Ba2AsF in R-3m / HSE06+D3 / computed energy gap 1.63 eV
Zn2ScAlO5 in P63/mmc / TASK / computed energy gap 4.36 eV